DFT results

Formula  Space group  Case  expt.  Functional  Remark  Result
tetragonal TaAu2Cu  P4/mmm  -  -  PET-OMat-S (machine-learned potential)  -  bulk modulus 154 GPa
BaSrAu2Ga2Sn4  Amm2  -  -  PBEsol  -  energy of formation -0.57 eV/atom
CsRbSn2O3  R-3m  -  -  r2SCAN+rVV10  -  energy of formation -1.62 eV/atom
orthorhombic GaAlNSb  Pmn2_1  -  -  vdW-DF3-opt2  doubtful: it includes the strain energy of another functional's geometry  energy of formation -0.20 eV/atom
monoclinic BaAg2SnS2Se2  C2  +2% biaxial strain parallel to (001)  -  HSE06  without LO-TO splitting  top optical phonon 346 cm-1
rhombohedral Zr2ZnAl3  R-3m  -  -  PBEsol  -  volume 17.0 Å³/atom
rhombohedral BaS2O6  R3  in the CaS2O6 lattice  -  r2SCAN+D3(BJ)  -  mean distance to the nearest neighbour 1.605 Å; mean distance from the Ba site to its 6 nearest neighbours 2.831 Å
cubic V3Mo  Fm-3m  -  -  PET-OMAD-S (machine-learned potential)  -  transverse speed of sound in a polycrystal 1.808 km/s; elastic Debye temperature 257.4 K
rhombohedral ordered Cs0.5K0.5F  R-3m  -  -  PBEsol  -  static permittivity 8.2
orthorhombic zirconium tetrafluoride (ZrF4)  Fdd2  -  ZrF4 (monoclinic, C2/c): refractive index 1.59 (at 589 nm, single value)  r²SCAN  -  lowest optical phonon at the zone centre (negative if imaginary) 77.71 cm⁻¹; mean electronic relative permittivity 2.245; long-wavelength refractive index (mean over directions) 1.498
trigonal LaMgNi2Ga2  P-3m1  under 6 GPa  -  HSE06  without LO-TO splitting  top optical phonon 330 cm-1
rhombohedral Ag5Pd  R32  -  -  HSE06  without LO-TO splitting  top optical phonon 168 cm-1
orthorhombic In3AlP3As  Amm2  +1.2% biaxial strain parallel to (010)  -  r2SCAN+D3(BJ)-ATM  doubtful  mean electronic relative permittivity 9.400; long-wavelength refractive index (mean over directions) 3.066
CsKLi2Te2  P-3m1  -  -  LDA  -  energy of formation -1.07 eV/atom
rhombohedral Ga3Al2As4Sb  R3m  -  -  HSE06  -  theoretical smallest direct gap 0.636 eV
rhombohedral Cu2HfBr6  R-3  -  -  r²SCAN  -  energy of formation -1.14 eV/atom
cubic NbRuCuAl  F-43m  -  -  r²SCAN  -  density 8.191 g/cm³; mean distance to the nearest neighbour 2.656 Å; lattice constant a 6.133 Å; mean distance from the Ru site to its 8 nearest neighbours 2.656 Å
monoclinic rubidium hydrosulfide (RbHS)  P2_1/m  -1.5% biaxial strain parallel to (010)  -  PBEsol+SOC  -  theoretical smallest direct gap 3.002 eV
MnP-type NiSi  Pnma  +2% uniaxial strain along [100], other dimensions held  -  SevenNet-l3i5 (machine-learned potential)  -  energy relative to the unstrained cell 3.486 meV/atom; uniaxial stress, positive in tension 4.450 GPa
rhombohedral SrCAs2  R-3m  -  -  LDA  -  energy of formation 0.31 eV/atom
hexagonal La2AuZnSi2  P-6m2  -  -  PBEsol  doubtful  resistivity from phonons at 300 K (in the basal plane) 117.5 μΩ cm; resistivity from phonons at 300 K (along c) 776.6 μΩ cm; electron-phonon coupling constant λ 1.303; electrons' mean free path at 300 K 1.224 nm
orthorhombic Ti2VMoN2  Imm2  -  -  TM  doubtful: it includes the strain energy of another functional's geometry  energy of formation -0.98 eV/atom
Cs2Li4BiSb  Pmm2  -  -  r²SCAN  doubtful  hole mass (harmonic mean over directions) 0.340 m_e
orthorhombic MgAgAl  Cmcm  -  -  LDA  -  density of states within about 0.2 eV of the Fermi level 0.294 states/eV per atom